Calculations on Ni2Au (space group I4/mmm) with PET-OMat-S (machine-learned potential) yield a bulk modulus of 171 GPa. With GGA-PBEsol, we obtain for ordered MgS<sub>0.8</sub>Te<sub>0.2</sub> (space group R3m, No. 160) a bulk modulus of 51 GPa. Calculations on Y<sub>3</sub>AuAl<sub>3</sub>Si<sub>2</sub> (space group P-62m, No. 189) with GGA-PBEsol yield a bulk modulus of 96 GPa. Calculations on ordered Ca<sub>2</sub>N<sub>2</sub>Se<sub>0.5</sub>S<sub>0.5</sub> (space group C2, No. 5) with GGA-PBEsol yield a bulk modulus of 54 GPa. With GGA-PBEsol, we obtain for YHfGe (space group P4/nmm, No. 129) a bulk modulus of 92 GPa. Calculations on La<sub>3</sub>Au (space group P4/mmm, No. 123) with GGA-PBEsol yield a bulk modulus of 37 GPa. Calculations on CdSiF<sub>6</sub> (space group R-3, No. 148) with GGA-PBEsol yield a bulk modulus of 24 GPa. Calculations on MoRh2Al (space group I4/mmm) with GGA-PBEsol yield a bulk modulus of 246 GPa. With GGA-PBEsol, we obtain for AgPd2Pt5 (space group Amm2) a bulk modulus of 239 GPa. Calculations on Ba2Br5 (space group Ibam) with PET-MAD-S 1.6 (machine-learned potential) yield a bulk modulus of 28 GPa. Calculations on Ga<sub>3</sub>BP<sub>4</sub> (space group Cm, No. 8) with GGA-PBEsol yield a bulk modulus of 96 GPa. With SevenNet-l3i5 (machine-learned potential), we obtain for Al2Ga2S5Se (space group C2) a bulk modulus of 87 GPa.